Formula & Symmetry & Functional & G$_H$ [GPa] & Hill Young's modulus E$_H$ [GPa] & Elastic stiffness constant C$_{11}$ [GPa] & Elastic stiffness constant C$_{12}$ [GPa] & Elastic stiffness constant C$_{13}$ [GPa] & Elastic stiffness constant C$_{33}$ [GPa] \\
\hline
HfVNbN$_3$ & I4mm, No. 107 & PET-MAD-S 1.6 (machine-learned potential) & 118.6 & 307.7 & 440.4 & 248.8 & 120.4 & 434.6 \\